* GeSe [Pmma, No. 51], on the lattice of GeS: r²SCAN+D3(BJ) average nearest-neighbor distance 2.336 Å, mean distance between the selenium site and the 2 closest atoms 2.336 Å